DFT results

[PBE+D3(BJ)] NbWS3Te (P3m1), point defect W_Nb (q = 0), vs. pure elements, 24 atoms/cell: formation energy = 0.84 eV